First-principles data

Formula	Symmetry	System	Theory	Remark	Result
ordered MnBr1.5Cl0.5	C2/m, monoclinic	-	r²SCAN+U+rVV10	-	net magnetization 0.00 μ_B/atom
K2PdAs2	Cmcm, orthorhombic	(110) slab, K-terminated, with As beneath	r²SCAN+rVV10	-	outward relaxation of surface K atoms relative to the slab center -0.21 angstrom
chalcopyrite MgGeAs2	-	Mg vacancy hopping, ion charge: 2, path: the easiest	HSE06 on a learned potential's paths	-	activation barrier for hopping 0.73 eV
CaTiN2	Pmmn	(010) surface, ending in CaTiN2 over CaTiN2	r²SCAN	-	computed energy gap at the surface 0.99 eV
α-Al2O3	R-3c	Hf on Al's site next to La on Al's site	HSE06	some electrons of Hf_Al–La_Al(-2) may be the host's own; the host may rearrange around Hf_Al–La_Al(-2)	magnetic moment (q = -2) 1 μ_B
DyMg	Pm-3m	(100) surface, ending in Mg over Dy	r²SCAN	-	work function Φ 3.52 eV
moskvinite KNa2YSi6O15	-	Mg_Y, optimal growth conditions for forming the defect	r²SCAN with HSE06 band edges	further charges may be stable	defect formation energy at the valence band maximum (q = 0) 1.52 eV; defect formation energy at the valence band maximum (q = -1) 3.72 eV
tilasite (CaMg(AsO4)F)	-	V_O, Wyckoff site 8f, x = 0.18, y = 0.44, z = 0.92	r²SCAN with HSE06 band edges	further charges may be stable	(+2/0) thermodynamic transition level above the valence band edge 2.67 eV; (+2/0) thermodynamic transition level below the conduction band edge 3.65 eV
Ag3F4	R-3m, rhombohedral	-	r²SCAN+rVV10	-	heat of formation -1.16 eV per atom
ZrMn6GaSn5	P-6m2, hexagonal	(0001) slab, terminated by 2 Sn, with Sn beneath and, on the other side, Sn-terminated, with 3 Mn beneath	r²SCAN	-	avg. surface energy γs 0.76 J/m²; mean tensile surface stress τ (in-plane average) 1.4 N/m
NbS4	C2/c	F on S's site, site 8f at 0.23 0.31 0.76	r²SCAN+rVV10 with HSE06 band edges	further charges may be stable	(0/-1) thermodynamic transition level above the valence band edge 0.49 eV; (0/-1) thermodynamic transition level below the conduction band edge 1.11 eV
ZrSiO4	I41/amd	O vacancy	PBE0	-	metastable (+2/+1) thermodynamic transition level above the valence band edge 4.09 eV; metastable (+1/0) thermodynamic transition level above the valence band edge 3.42 eV